Computed values

[HSE06 hybrid DFT] rhombohedral Pb3SnMgTe5 [R3m], ε_[11-20] = -1%, uniaxial: calculated E_g = 0.80 eV
[HSE06 hybrid DFT] rhombohedral PdPt2Si4 [R-3m]: electronic density of states near the Fermi level (within about 0.2 eV) = 0.252 states/eV per atom